Simulation summary

Calculations on CsLiHgSe2 (space group I-4m2) with N12 yield an elastic-constant Debye temperature TD of 159.3 K.
Calculations on Ni4Mn3Fe (space group #139) with DFT-PBEsol yield an elastic-constant Debye temperature TD of 378.9 K.
Calculations on Mn3SiGe (space group #166) with PET-OMat-S (machine-learned potential) yield an elastic-constant Debye temperature TD of 478.2 K.
With DFT-PBEsol, we obtain for MgPtPd4 (space group Cmmm) an elastic-constant Debye temperature TD of 317.3 K.
Calculations on NbNi4 (space group #74) with DFT-PBEsol yield an elastic-constant Debye temperature TD of 424.4 K.
Calculations on Ag3AuHg4S4 (space group #2) with MACE-MPA-0 (machine-learned potential) yield an elastic-constant Debye temperature TD of 90.64 K.
With DFT-PBEsol, we obtain for ordered NbW0.5Mo1.5 (space group #65) an elastic-constant Debye temperature TD of 405.9 K.
Calculations on SrAl2S2Se2 (space group #66) with PET-OMAD-S+D3(BJ) (machine-learned potential) yield an elastic-constant Debye temperature TD of 303.8 K.
Calculations on Y5W2S12 (space group #12) with PET-OMat-S (machine-learned potential) yield an elastic-constant Debye temperature TD of 289.9 K.
With DFT-r2SCAN, we obtain for MgHg2S3 (space group #36) an elastic-constant Debye temperature TD of 194.7 K.
Calculations on BiSb3Se6 (space group P21/m) with DFT-PBEsol yield an elastic-constant Debye temperature TD of 156.4 K.
Calculations on Ta3AgAu (space group #107) with EAM (force field) (remark: doubtful: it relaxed to a cell whose proportions differ from the given one's by over 8%) yield an elastic-constant Debye temperature TD of 217.5 K.
Calculations on Ti2NbGe6 (space group #21) with DFT-PBEsol yield an elastic-constant Debye temperature TD of 504.1 K.
Calculations on MgAl2Se2S2 (space group C2) with DFT-HSE06 yield an elastic-constant Debye temperature TD of 309.7 K.
With PET-OMAD-S (machine-learned potential), we obtain for Ta4Mo2ZnGa3 (space group #38) an elastic-constant Debye temperature TD of 374.0 K.
With DFT-PBEsol, we obtain for AgBC4PN3 (space group R3m) an elastic-constant Debye temperature TD of 177.2 K.
Calculations on LaAuGa2 (space group #63) with DFT-r2SCAN yield an elastic-constant Debye temperature TD of 256.8 K.
Calculations on GdCuO3 (space group #62) with DFT-PBEsol yield an elastic-constant Debye temperature TD of 395.5 K.
With DFT-PBEsol, we obtain for ScZr4In (space group #65) an elastic-constant Debye temperature TD of 264.6 K.
Calculations on MgSc5Se6 (space group #12) with DFT-PBEsol yield an elastic-constant Debye temperature TD of 353.6 K.
Calculations on TaCu (space group #129) with DFT-PBEsol yield an elastic-constant Debye temperature TD of 243.2 K.
With HSEsol, we obtain for Ti3V2Al (space group #65) an elastic-constant Debye temperature TD of 345.4 K.
With DFT-PBEsol, we obtain for CsTlSe2 (space group I4/mcm) an elastic-constant Debye temperature TD of 131.2 K.
With PET-MAD-S 1.6 (machine-learned potential), we obtain for Ti3CAs (space group #63) an elastic-constant Debye temperature TD of 586.0 K.
Calculations on La6PtSe5 (space group C2/m) with DFT-PBEsol yield an elastic-constant Debye temperature TD of 239.5 K.
With DFT-PBEsol, we obtain for Sr2ScAgTe4 (space group #10) an elastic-constant Debye temperature TD of 202.1 K.
Calculations on NaAcPb2S4 (space group #139) with DFT-PBEsol yield an elastic-constant Debye temperature TD of 233.7 K.
Calculations on ordered In0.8Ga0.2As0.6Sb0.4 (space group #8) with PET-OMAD-S+D3(BJ) (machine-learned potential) yield an elastic-constant Debye temperature TD of 219.9 K.
With DFT-PBEsol, we obtain for Pd8SnSb2 (space group #12) an elastic-constant Debye temperature TD of 240.9 K.
With BLYP, we obtain for Ag2ZnBr4 (space group #111) an elastic-constant Debye temperature TD of 107.5 K.
With DFT-PBEsol, we obtain for Ba3Pd2Zn4 (space group #12) an elastic-constant Debye temperature TD of 159.1 K.
With DFT-PBEsol, we obtain for CaAuInGa (space group #12) an elastic-constant Debye temperature TD of 261.0 K.